First-principles data

Task: estimate the r2SCAN+rVV10 with HSE06 band edges result for the point defect O_Sb in Ag1 Ba2 Sb1 [Fm-3m, no. 225].
Answer: (0/+1) CTL above the VBM 0.22 eV and donor ionization energy (0/+1) 0.26 eV